formula; symmetry; case; theory; remark; result
PtAl2; Fm-3m; Na on Al's site; r2SCAN meta-GGA; -; "Na Bader charge 0.76 e; μ(Na) 0 μ_B; relaxation volume 6.3 Å3; minimum Na-Pt distance 2.69 Å; minimum Na-Al distance 3.00 Å"
Na atom inserted into amorphous HfO2; -; q = +1, cell-to-cell mean; r2SCAN meta-GGA; a learned potential made the glass; "Bader charge on the sodium (Na) atom before migration 0.87 e; total magnetic moment in the initial state of migration 0.0 μ_B; nearest-neighbor distance of Na in the initial state of migration 2.22 Å; lattice strain energy of the amorphous network before the migration jump 0.42 eV"
Mo2N (dimolybdenum nitride); I41/amd, #141; interstitial Na; r2SCAN meta-GGA; -; "Na Bader charge 0.73 e; μ(Na) 0 μ_B; relaxation volume 19.3 Å3; minimum Na-N distance 2.31 Å; minimum Na-Mo distance 2.31 Å"